compound; system; functional; remark; result
bare monoclinic ZrO2(-111); "F atom (bonded to B, and to Zr of the surface; one of 2 alike) of intact adsorbed BF3, coverage 0.75 per nm²"; HSE06 ΔSCF on r2SCAN+rVV10 geometries; not checked against measurements; F 1s binding energy shift relative to F bonded to B in gas-phase BF3 -3.69 eV
bare TiN(100); "F atom (bonded to Ti, and to Ti of the surface; one of 4 alike) of intact adsorbed TiF4, coverage 0.86 per nm²"; r2SCAN ΔSCF on r2SCAN+rVV10 geometries; not checked against measurements; "ΔBE(F 1s) vs. F bonded to Ti in TiF4(g) (adsorbate-free surface work function Φ added) -4.82 eV; F 1s BE shift, initial-state part (adsorbate-free surface WF added, reference: F bonded to Ti in gas-phase TiF4) -2.21 eV; F 1s BE shift due to final-state effects, referenced to F bound to Ti in TiF4 vapor (WF of the adsorbate-free surface added to the BE) -2.61 eV"
aminated monoclinic HfO2(001), with 3.8 bridging NH2 and 3.8 bridging OH per nm²; "F atom (in F2N; bonded to N; F-N 1.39 Å) of reacted NF3 (split into F2N (on N) and F (on Hf)), coverage 0.95 per nm²"; PBEsol ΔSCF on r2SCAN+rVV10 geometries; "not checked against measurements; the surface is metastable, as it has a lower form; other products may be lower; less sure, as electrons probably drifted into a level that the hole pulls down"; F 1s binding energy shift relative to F bonded to N in gas-phase NF3 -2.58 eV
a-InGaZnO4 functionalized with OH at 6.9 groups/nm²; "F atom (in F4Mo; bonded to Mo, and to Ga of the surface) of the adsorbed product of the step O-H* + O-MoF5* → (O)2MoF4* + HF (earlier: MoF6 binds at O-H and loses F as HF), θ = 0.86 nm⁻²"; HSE06 ΔSCF on r2SCAN+rVV10 geometries; "not checked against measurements; one small patch, and a learned potential made the glass; the surface is metastable, as it has a lower form; the product may have lower forms"; F 1s binding energy shift relative to F bonded to Mo in gas-phase MoF6 -2.80 eV
hydroxylated α-Al2O3(0001) surface with 15.3 bridging OH groups per nm²; "F atom (bonded to Ta; accepting an H bond from O; one of 5 alike) of intact adsorbed TaF5, θ = 0.73 nm⁻²"; r2SCAN ΔSCF on r2SCAN+rVV10 geometries; "not checked against measurements; a bond of the surface opens"; "F 1s core-electron binding-energy shift relative to molecular TaF5 in the gas phase, F bound to Ta, mean over 5 atoms -2.88 eV; initial-state effect on the fluorine 1s binding-energy shift with respect to F bound to Ta in gas-phase TaF5, an average over 5 such atoms -1.81 eV; final-state relaxation contribution to the F 1s core-level binding-energy shift vs. gaseous TaF5 (F bonded to Ta, mean over 5 such atoms) -1.07 eV"
AlN(10-10) with one NH2 adsorbed at each top-layer Al site and one H at each top-layer N site; "F atom (in F5W; bonded to W; accepting 2 H bonds from N; one of 4 alike) of reacted WF6 (split into F5H2NW (with NH2 from the slab, on N) and F (on Al)), θ = 1.08 nm⁻²"; HSE06 ΔSCF on r2SCAN+rVV10 geometries; "not checked against measurements; other products may be lower"; F 1s binding energy shift relative to F bonded to W in gas-phase WF6 -4.25 eV